compound; system; method; remark; core-level C 1s binding-energy shift (relative to C bonded to 2 H and 2 C in gaseous BuNH2, a mean over 2 such atoms) [eV]
amorphous SiO2 with 4.1 F per nm²; "C atom (bonded to 2 H and 2 C; one of 2 alike) of intact adsorbed BuNH2, coverage 0.69 per nm²"; HSE06 ΔSCF on r²SCAN+rVV10 geometries; "not checked against measurements; one small patch, and a learned potential made the glass; the surface is metastable, as it has a lower form"; 0.61